crystal	space group	system	method	remark	result
ZnN₆	C2	F at the N position (site 4 of 8), with 8.33% fluorine	r2SCAN	-	total spin magnetic moment of the cell 2 Bohr magnetons; maximum local spin moment 0.618 Bohr magnetons
Au₂SrBa₄O₈	I4/mmm	neutral Sr self-interstitial, supercell size: 30 atoms	r2SCAN+D4	-	total spin magnetic moment of the cell 1.925 Bohr magnetons; maximum local spin moment 0.434 Bohr magnetons
MnGe₂Cl₆	C2/m	neutral vacant Cl site (1-fold site), supercell size: 27 atoms	LDA	-	total spin magnetic moment of the cell 14.04 Bohr magnetons; maximum local spin moment 4.395 Bohr magnetons
Rh3Ni	I4/mmm	neutral Rh vacancy (site 1 of 2), 32-atom cell	HISS	doubtful	total spin magnetic moment of the cell 26.46 Bohr magnetons
BiRb₃F₆	R3	neutral vacant Rb site (site 1 of 3), supercell size: 30 atoms	WC	-	total spin magnetic moment of the cell 1 Bohr magnetons; maximum local spin moment 0.211 Bohr magnetons
WMoSTe3	Cm	As substituting for Te (site 1 of 3), 1 in 12	HSEsol	doubtful	total spin magnetic moment of the cell 0.250 Bohr magnetons; maximum local spin moment 0.076 Bohr magnetons
RbGeBr2I	P21/m	neutral I-on-Ge antisite, 30-atom cell	PBEsol	-	total spin magnetic moment of the cell 1 Bohr magnetons; maximum local spin moment 0.184 Bohr magnetons
Cs₄HBr₃	Cmmm	Te at the Br position (site 1 of 2), with 8.33% tellurium	LDA	-	total spin magnetic moment of the cell 1 Bohr magnetons; maximum local spin moment 0.723 Bohr magnetons
AgNCO	P2₁/m	Ru at the Ag position, 1 of 8 replaced	r2SCAN	-	total spin magnetic moment of the cell 3 Bohr magnetons; maximum local spin moment 2.121 Bohr magnetons
Cd₂KF₅	Immm	O at the F position (3-fold site), 1 of 20 replaced	LDA	-	total spin magnetic moment of the cell 1 Bohr magnetons; maximum local spin moment 0.783 Bohr magnetons
Gd6AsO8	Cm	close pair	r2SCAN	-	total spin magnetic moment of the cell 84 Bohr magnetons; maximum local spin moment 6.936 Bohr magnetons
CuF3	P6322	Cd substituting for Cu, 1 in 6	PBEsol	-	total spin magnetic moment of the cell 1 Bohr magnetons; maximum local spin moment 0.766 Bohr magnetons
MnC₂N₂S₂	P1̄	neutral N antisite on the C site, supercell size: 28 atoms	LDA	-	total spin magnetic moment of the cell 1 Bohr magnetons; maximum local spin moment 4.351 Bohr magnetons
FeCsCl₄	Pnma	neutral vacant Fe site, supercell size: 24 atoms	PBEsol	-	total spin magnetic moment of the cell 16 Bohr magnetons; maximum local spin moment 3.677 Bohr magnetons
ordered Rb₀.₅K₂.₅As	P3m1	neutral vacant K site (next to 3 As, 3 K and 3 Rb), supercell size: 24 atoms	r2SCAN	-	total spin magnetic moment of the cell 1 Bohr magnetons; maximum local spin moment 0.234 Bohr magnetons
Al₃Ga₄P₇	R3	O at the P position (site 3 of 3), 1 of 21 replaced	r2SCAN	doubtful	total spin magnetic moment of the cell 0.251 Bohr magnetons; maximum local spin moment 0.010 Bohr magnetons
HC₂N₃	Cmc2₁	neutral vacant H site, supercell size: 48 atoms	r2SCAN	-	total spin magnetic moment of the cell 1 Bohr magnetons; maximum local spin moment 0.490 Bohr magnetons
AuCuF₅	C2/c	Cl at the F position (next to 1 Au), 1 of 20 replaced	rVV10	-	total spin magnetic moment of the cell 4 Bohr magnetons; maximum local spin moment 0.704 Bohr magnetons
NbAlO₄	F4̄3m	neutral vacant Nb site, supercell size: 24 atoms	HLE16	-	total spin magnetic moment of the cell 5 Bohr magnetons; maximum local spin moment 1.064 Bohr magnetons
Sr2SeBr2	-	Te substituting for Br in a sheet, 1 in 14	PBEsol	-	total spin magnetic moment of the cell 1 Bohr magnetons; maximum local spin moment 0.600 Bohr magnetons
TiLi₂N₂	P3̄m1	neutral interstitial H atom, supercell size: 45 atoms	r2SCAN	-	total spin magnetic moment of the cell 1 Bohr magnetons; maximum local spin moment 0.376 Bohr magnetons
ordered Ba₀.₈Ca₀.₂F₂	I4/m	neutral vacant F site (7-fold site), supercell size: 30 atoms	r2SCAN+D3(BJ)-ATM	-	total spin magnetic moment of the cell 1 Bohr magnetons; maximum local spin moment 0.042 Bohr magnetons
ordered Mg₀.₂₅Zn₀.₇₅S₀.₈₇₅Se₀.₁₂₅	P3m1	In at the Zn position (site 3 of 6), 1 of 18 replaced	optPBE-vdW	doubtful: the moment doesn't fit the electron count, so bands are partly filled on this k-mesh	total spin magnetic moment of the cell 0.875 Bohr magnetons; maximum local spin moment 0.207 Bohr magnetons
Ga₂MnV₃C₂	P3m1	Cr at the Mn position, 1 of 4 replaced	PBEsol	doubtful	total spin magnetic moment of the cell 4.901 Bohr magnetons
ZnBaP₂O₇	P1̄	Sb at the Zn position, 1 of 4 replaced	r2SCAN+D3(BJ)-ATM	-	total spin magnetic moment of the cell 1 Bohr magnetons; maximum local spin moment 0.235 Bohr magnetons
MoMgO₄	Cmcm	neutral vacant Mg site, supercell size: 36 atoms	r2SCAN	-	total spin magnetic moment of the cell 2 Bohr magnetons; maximum local spin moment 0.496 Bohr magnetons
HfTiBr6	P-31m	Se substituting for Br, 16.7% Se	HSE06+D3(BJ)	-	total spin magnetic moment of the cell 1 Bohr magnetons; maximum local spin moment 0.783 Bohr magnetons
ULi₂N₂	P3̄m1	C at the N position, 1 of 18 replaced	N12-SX	-	total spin magnetic moment of the cell 17 Bohr magnetons; maximum local spin moment 1.801 Bohr magnetons
cubic Mg₂Ge	-	Zr at the Mg position, 1 of 16 replaced	LDA+SOC	doubtful: the moment doesn't fit the electron count, so bands are partly filled on this k-mesh	total spin magnetic moment of the cell 1.177 Bohr magnetons; maximum local spin moment 0.276 Bohr magnetons; largest absolute orbital contribution to an atom's magnetic moment 0.027 Bohr magnetons
ordered In₀.₇₅Ga₀.₂₅N	P4̄m2	neutral vacant In site (site 2 of 2), supercell size: 32 atoms	PBEsol	doubtful: the moment doesn't fit the electron count, so bands are partly filled on this k-mesh	total spin magnetic moment of the cell 1.8 Bohr magnetons; maximum local spin moment 0.384 Bohr magnetons
zincblende InSb	-	Rh at the In position, 1 of 16 replaced	PBEsol	doubtful	total spin magnetic moment of the cell 1 Bohr magnetons; maximum local spin moment 0.320 Bohr magnetons
orthorhombic perovskite NbKO₃	-	neutral Nb antisite on the K site, supercell size: 30 atoms	r2SCAN+rVV10	doubtful: this method may have relaxed the cell to another structure than the given one	total spin magnetic moment of the cell 2 Bohr magnetons; maximum local spin moment 0.982 Bohr magnetons